{"formula": "ordered Ti2.5Hf0.5Sb", "sg": "#115", "xc": "PET-OMat-S (machine-learned potential)", "minimum optical phonon frequency ω_min at the Γ point (imaginary modes negative) [cm⁻¹]": 84.22}
{"formula": "Se", "sg": "Cmme", "xc": "rVV10", "remark": "doubtful: it relaxed to a cell whose proportions differ from the given one's by over 8%", "minimum optical phonon frequency ω_min at the Γ point (imaginary modes negative) [cm⁻¹]": 47.58}
{"formula": "Cu2YBiO6", "sg": "#146", "xc": "PBEsol", "minimum optical phonon frequency ω_min at the Γ point (imaginary modes negative) [cm⁻¹]": 111.9}
{"formula": "NiAs-type IrSn", "case": "at 6 GPa", "xc": "r2SCAN", "minimum optical phonon frequency ω_min at the Γ point (imaginary modes negative) [cm⁻¹]": 112.4}
{"formula": "BBr3", "sg": "P63/m", "case": "at 2 GPa", "xc": "rVV10", "minimum optical phonon frequency ω_min at the Γ point (imaginary modes negative) [cm⁻¹]": 44.74}
{"formula": "SrPt2Au3", "sg": "#191", "xc": "r2SCAN", "minimum optical phonon frequency ω_min at the Γ point (imaginary modes negative) [cm⁻¹]": 45.91}
{"formula": "chalcopyrite AgAlS2", "sg": "#122", "case": "(001) in-plane biaxial strain of +1.2%", "xc": "PET-OMAD-S (machine-learned potential)", "minimum optical phonon frequency ω_min at the Γ point (imaginary modes negative) [cm⁻¹]": 35.26, "isotropic average of the lattice thermal conductivity tensor at 300 K [W/(m K)]": 1.174, "κ_lat ⊥ c at 300 K [W/(m K)]": 1.196, "c-axis phonon thermal conductivity κ_ph at T = 300 K [W/(m K)]": 1.130, "direction-averaged lattice contribution to the thermal conductivity at 300 K with every element isotopically pure [W/(m K)]": 1.178}
{"formula": "ordered Ba0.5Sr0.5FeC3", "sg": "#225", "xc": "r2SCAN", "remark": "doubtful", "minimum optical phonon frequency ω_min at the Γ point (imaginary modes negative) [cm⁻¹]": -34.39}